First-principles data

Q: What does a learned potential (on structures that it relaxed and DFT didn't) give for Ba2MnGe2O7 [P-421m] (ion: Cu, by: interstitial, directions: 3)?
A: The 3D migration barrier of interstitial Cu (machine-learning potential) is 0.90 eV.